First-principles data

NaGdSiS4 (P21) / HSE06 / volume per atom: 23.3 Å^3/atom